Computed values

- MgAg5SbO6 [#163]: DFT-r2SCAN root-mean-square displacement of silver along the c axis at 298 K 0.124 Å, Ag RMS displacement ⊥ c at 298 K 0.104 Å, root-mean-square displacement of magnesium along the c axis at 298 K 0.087 Å, Mg RMS displacement ⊥ c at 298 K 0.084 Å, root-mean-square displacement of antimony along the c axis at 298 K 0.064 Å, Sb RMS displacement ⊥ c at 298 K 0.071 Å
- cesium mercury fluoride Cs2HgF4 [#139], hole carriers: HSE06+SOC S (600 K, doping 1e+18 cm⁻³) 728 μV/K, S (600 K, doping 1e+19 cm⁻³) 530 μV/K, S (600 K, doping 1e+20 cm⁻³) 339 μV/K, S (600 K, doping 1e+21 cm⁻³) 181 μV/K